DFT results

r²SCAN molecular dynamics predicts that the recoil ejection of SiO from the surface of Si0.5Ge0.5(100)-(2×1), with one H on each dimer atom, then modified (added O: 13.1 per nm²) (kick along the outward normal to the group SiO as a whole with ligands that it shared with its neighbours, which has 3 Si-O and 1 O-Si bonds to the surface and whose Si lies 4.83 Å below the highest atom, 1.22 nm² cell at 0 K, one trajectory after a recoil of 22.4 eV) has a maximum retarding force on the recoiling SiO fragment of 11.92 eV/Å, an increase in SiO height at maximum force F_max of 0.79 Å, a polar angle of the SiO flight direction upon escape from the surface of 52 degrees, a surface-parallel component of the SiO translational energy at escape of 0.86 eV, a ro-vibrational KE of SiO upon detachment from the surface of 0.15 eV and a substrate kinetic energy as SiO escapes from the surface of 5.82 eV.